DFT results

Task: estimate the r²SCAN result for cubic NdMgNi$_{4}$H$_{7}$ (F$\bar{4}$3m).
Answer: states at the Fermi level per eV per atom of its element (Nd 5d) 0.41, states at the Fermi level per eV per atom of its element (Ni 3d) 0.86 and states at the Fermi level per eV per atom of its element (H 1s) 0.071

Q: What does r²SCAN+rVV10 give for tetragonal CuSnSb$_{2}$ (I$\bar{4}$2d)?
A: The states at the Fermi level per eV per atom of its element (Cu 3d) is 0.28, the states at the Fermi level per eV per atom of its element (Sn 5s) is 0.025, the states at the Fermi level per eV per atom of its element (Sn 5p) is 0.23, the states at the Fermi level per eV per atom of its element (Sb 5s) is 0.029 and the states at the Fermi level per eV per atom of its element (Sb 5p) is 0.70.

Task: estimate the r²SCAN result for tetragonal TaRh$_{3}$Al$_{2}$ (P4/mmm).
Answer: states at the Fermi level per eV per atom of its element (Ta 5d) 0.74, states at the Fermi level per eV per atom of its element (Rh 4d) 0.24 and states at the Fermi level per eV per atom of its element (Al 3p) 0.089

Q: What does r²SCAN give for tetragonal Ti$_{5}$MnRh$_{4}$ (P4/mmm)?
A: The states at the Fermi level per eV per atom of its element (Ti 3d) is 0.60, the states at the Fermi level per eV per atom of its element (Mn 3d) is 0.13 and the states at the Fermi level per eV per atom of its element (Rh 4d) is 0.30.

Q: What does r²SCAN give for cubic TbCu4Ag (F-43m, cubic)?
A: The states at the Fermi level per eV per atom of its element (Tb 5d) is 1.08, the states at the Fermi level per eV per atom of its element (Cu 3d) is 0.18 and the states at the Fermi level per eV per atom of its element (Ag 4d) is 0.026.

Task: estimate the r²SCAN result for monoclinic Ni$_{2}$Pd$_{3}$Pt (C2/m).
Answer: states at the Fermi level per eV per atom of its element (Ni 3d) 0.83, states at the Fermi level per eV per atom of its element (Pd 4d) 0.62 and states at the Fermi level per eV per atom of its element (Pt 5d) 0.57

Task: estimate the r²SCAN+rVV10 result for orthorhombic neodymium tritelluride (Cmcm).
Answer: states at the Fermi level per eV per atom of its element (Nd 5d) 0.033, states at the Fermi level per eV per atom of its element (Te 5s) 0.016 and states at the Fermi level per eV per atom of its element (Te 5p) 0.23

Task: estimate the r²SCAN+U result for triclinic Bi$_{2}$CuIrO$_{6}$ (P$\bar{1}$).
Answer: states at the Fermi level per eV per atom of its element (Bi 6s) 0.016, states at the Fermi level per eV per atom of its element (Bi 6p) 0.029, states at the Fermi level per eV per atom of its element (Cu 3d) 0.063, states at the Fermi level per eV per atom of its element (Ir 5d) 0.71 and states at the Fermi level per eV per atom of its element (O 2p) 0.096

Task: estimate the r²SCAN result for trigonal Ba$_{3}$Zn$_{2}$In$_{2}$Sn$_{4}$ (P$\bar{3}$m1).
Answer: states at the Fermi level per eV per atom of its element (Ba 5d) 0.13, states at the Fermi level per eV per atom of its element (Zn 3d) 0.001, states at the Fermi level per eV per atom of its element (In 5s) 0.050, states at the Fermi level per eV per atom of its element (In 5p) 0.042, states at the Fermi level per eV per atom of its element (Sn 5s) 0.005 and states at the Fermi level per eV per atom of its element (Sn 5p) 0.084

Task: estimate the r²SCAN result for Mg4NbPt5 (P4/mmm).
Answer: states at the Fermi level per eV per atom of its element (Nb 4d) 1.01 and states at the Fermi level per eV per atom of its element (Pt 5d) 0.21

Q: What does r²SCAN give for Ni3S2 (Cmcm)?
A: The states at the Fermi level per eV per atom of its element (Ni 3d) is 0.59 and the states at the Fermi level per eV per atom of its element (S 3p) is 0.27.

Q: What does r²SCAN give for Y8CSe3S3 (R-3m)?
A: The states at the Fermi level per eV per atom of its element (Y 4d) is 0.70, the states at the Fermi level per eV per atom of its element (C 2p) is 0.048, the states at the Fermi level per eV per atom of its element (Se 4p) is 0.069 and the states at the Fermi level per eV per atom of its element (S 3p) is 0.056.

Task: estimate the r²SCAN result for orthorhombic Y$_{2}$FeGe$_{4}$ (Amm2).
Answer: states at the Fermi level per eV per atom of its element (Y 4d) 0.40, states at the Fermi level per eV per atom of its element (Fe 3d) 0.91, states at the Fermi level per eV per atom of its element (Ge 4s) 0.028 and states at the Fermi level per eV per atom of its element (Ge 4p) 0.20

Q: What does r²SCAN give for monoclinic La$_{3}$PtSi$_{3}$ (C2/m)?
A: The states at the Fermi level per eV per atom of its element (La 5d) is 0.52, the states at the Fermi level per eV per atom of its element (La 4f) is 0.053, the states at the Fermi level per eV per atom of its element (Pt 5d) is 0.17 and the states at the Fermi level per eV per atom of its element (Si 3p) is 0.19.

Task: estimate the r²SCAN+rVV10 result for rhombohedral Y$_{8}$SnBi$_{3}$Te$_{4}$ (R$\bar{3}$m).
Answer: states at the Fermi level per eV per atom of its element (Y 4d) 0.59, states at the Fermi level per eV per atom of its element (Sn 5s) 0.003, states at the Fermi level per eV per atom of its element (Sn 5p) 0.10, states at the Fermi level per eV per atom of its element (Bi 6s) 0.004, states at the Fermi level per eV per atom of its element (Bi 6p) 0.094 and states at the Fermi level per eV per atom of its element (Te 5s) 0.005

Q: What does r²SCAN give for hexagonal vanadium arsenide (P$\bar{6}$m2)?
A: The states at the Fermi level per eV per atom of its element (V 3d) is 0.56, the states at the Fermi level per eV per atom of its element (As 4s) is 0.001 and the states at the Fermi level per eV per atom of its element (As 4p) is 0.027.

Task: estimate the r²SCAN+rVV10 result for La3GaTe2 (Fddd).
Answer: states at the Fermi level per eV per atom of its element (La 5d) 0.34, states at the Fermi level per eV per atom of its element (La 4f) 0.053, states at the Fermi level per eV per atom of its element (Ga 4s) 0.001, states at the Fermi level per eV per atom of its element (Ga 4p) 0.73, states at the Fermi level per eV per atom of its element (Te 5s) 0.002 and states at the Fermi level per eV per atom of its element (Te 5p) 0.056

Task: estimate the r²SCAN result for tetragonal Cs$_{3}$Re$_{2}$SF$_{10}$ (I4/mmm).
Answer: states at the Fermi level per eV per atom of its element (Re 5d) 3.41, states at the Fermi level per eV per atom of its element (S 3p) 0.00 and states at the Fermi level per eV per atom of its element (F 2p) 0.29

Q: What does r²SCAN give for rhombohedral Na$_{4}$LiPa$_{3}$S$_{8}$ (R$\bar{3}$m)?
A: The states at the Fermi level per eV per atom of its element (Pa 6d) is 0.60, the states at the Fermi level per eV per atom of its element (Pa 5f) is 1.27 and the states at the Fermi level per eV per atom of its element (S 3p) is 0.053.

Task: estimate the r²SCAN result for rhombohedral SrPtZn$_{2}$ (R$\bar{3}$m).
Answer: states at the Fermi level per eV per atom of its element (Sr 4d) 0.56, states at the Fermi level per eV per atom of its element (Pt 5d) 0.13 and states at the Fermi level per eV per atom of its element (Zn 3d) 0.010

Q: What does r²SCAN give for hexagonal ErAuIn (P$\bar{6}$2m)?
A: The states at the Fermi level per eV per atom of its element (Er 5d) is 0.47, the states at the Fermi level per eV per atom of its element (Au 5d) is 0.054, the states at the Fermi level per eV per atom of its element (In 5s) is 0.023 and the states at the Fermi level per eV per atom of its element (In 5p) is 0.26.

Task: estimate the r²SCAN result for monoclinic Ti$_{2}$VC$_{2}$ (C2/m).
Answer: states at the Fermi level per eV per atom of its element (Ti 3d) 0.46, states at the Fermi level per eV per atom of its element (V 3d) 0.73 and states at the Fermi level per eV per atom of its element (C 2p) 0.052

Task: estimate the r²SCAN+rVV10 result for rhombohedral BiCrSe$_{2}$ (R$\bar{3}$m).
Answer: states at the Fermi level per eV per atom of its element (Bi 6s) 0.024, states at the Fermi level per eV per atom of its element (Bi 6p) 0.44, states at the Fermi level per eV per atom of its element (Cr 3d) 0.039 and states at the Fermi level per eV per atom of its element (Se 4p) 0.028

Task: estimate the r²SCAN result for YCo4B (P6/mmm).
Answer: states at the Fermi level per eV per atom of its element (Y 4d) 0.30, states at the Fermi level per eV per atom of its element (Co 3d) 0.62 and states at the Fermi level per eV per atom of its element (B 2p) 0.25